First-principles data

In₅P₃Sb₂ (Cm), V_Sb (q = 0) (site 2 of 2), 30-atom simulation cell, with respect to the elemental phases / PW91 (remark: doubtful: it includes the strain energy of another functional's geometry) / E_form 1.41 eV